Calculated properties

| Formula | System | Method | Remark | Initial-state contribution to the O 1s core-level shift relative to the substrate peak [eV] |
|---|---|---|---|---|
| monoclinic HfO2(001) hydroxylated to 7.6 bridged OH groups/nm² | surface O atom (bonded to 2 Hf, and to Cl of the adsorbate; level with the adsorbate-free surface's top heavy atom) beside reacted ClF3 (split into ClF2 (on Hf and O) and F (on Hf)), adsorbate coverage of 0.95 per nm² | r²SCAN ΔSCF on r²SCAN+rVV10 geometries | its lab check passed, but had no case like this; other products may be lower | 2.87 |